DFT results

We ran optB86b-vdW on an antiparallel bilayer of HfSe2 on GaSe midway between AbbA BaC and AbbA CbA stacking (stacking notation starts at the bottom, capitals mark anions, common in-plane lattice imposed on the layers) (remark: not checked against measurements; sensitive to the choice of valence shells) and found that its energy with respect to the AbbA BaC stacking configuration is 6.10 meV per unit cell and its distance from the top atomic plane of the lower layer to the bottom atomic plane of the upper layer is 3.249 Å.